Simulation summary

When Sr2HfMnO6 in #87 is calculated with LDA (remark: doubtful: it includes the strain energy of another functional's geometry), the energy of formation is -3.21 eV/atom.

We ran PBEsol on CoAgRu in I4mm and found that its energy of formation is 0.35 eV/atom.

When rutile VO2 in P42/mnm is calculated with PBE, the energy of formation is -2.37 eV/atom. Experiment gives it a formation enthalpy of -713 kJ/mol (tetragonal).

We ran PET-OMat-S (machine-learned potential) on rock-salt YS in Fm-3m and found that its energy of formation is -2.02 eV/atom.

We ran PBEsol on Au3Bi2 in #164 and found that its energy of formation is 0.03 eV/atom.

We ran PBE+D3(BJ) on LaVSe4 in #187 and found that its energy of formation is -0.74 eV/atom.

When LiGaSTe in #6 is calculated with PBE (remark: doubtful: the cell's symmetry or starting geometry may have kept it from a lower structure), the energy of formation is -0.62 eV/atom.

When GeAl2 in #164 is calculated with SCAN (remark: doubtful: it includes the strain energy of another functional's geometry), the energy of formation is 0.11 eV/atom.

When TaIrO4 in #31 is calculated with r²SCAN (remark: doubtful: it includes the strain energy of another functional's geometry), the energy of formation is -1.97 eV/atom.

We ran PBE+U on CsK2CoF5 in #127 and found that its energy of formation is -2.72 eV/atom.

We ran PBE on RbC8 in Fddd and found that its energy of formation is -0.15 eV/atom. In experiments on RbC8 (Fddd), the formation enthalpy is -47.8 kJ/mol.

We ran r²SCAN on Y3Al5N8 in #8 (remark: doubtful: it includes the strain energy of another functional's geometry) and found that its energy of formation is -1.46 eV/atom.

When Ni3Pd3InSn in #25 is calculated with PET-OMat-S (machine-learned potential), the energy of formation is 0.10 eV/atom.

We ran PW91 on GeO2 in #225 (remark: doubtful: it includes the strain energy of another functional's geometry) and found that its energy of formation is -0.95 eV/atom. In the lab, GeO2 (phase not stated) shows a formation enthalpy of -580 kJ/mol (298 K).

When LaYAl2O6 in #123 is calculated with r²SCAN (remark: doubtful: it includes the strain energy of another functional's geometry), the energy of formation is -3.63 eV/atom.

We ran PET-OMat-S (machine-learned potential) on PbCdS2 in #140 and found that its energy of formation is -0.43 eV/atom.